Calculated properties

Within r²SCAN+SOC, MoAl2Cu in Pmmm (on the lattice of MoPt2Cu) is found to have a density of states within about 0.2 eV of the Fermi level of 0.568 states/eV per atom and a mean Fermi velocity of 4.744 10⁵ m/s.
Within LDA, YScSb in P4/nmm is found to have a density of states within about 0.4 eV of the Fermi level of 0.891 states/eV per atom.
Within HSE06, ordered K0.5Rb1.5PtH2 in P-4m2 (uniaxial [100] strain of -2.4%) is found to have a calculated band gap of 2.83 eV.
Within rev-vdW-DF2, RhSnZn in F-43m is found to have a volume of 18.9 Å³/atom.